Calculated properties

Calculations on Cs4Rb2OTe2 (space group C2/m) with HSE (remark: doubtful: it includes the strain energy of another functional's geometry) yield a ΔH_mix relative to Cs6OTe2 (P-3m1) and Rb6OTe2 (P-3m1) of 5.049 meV per atom.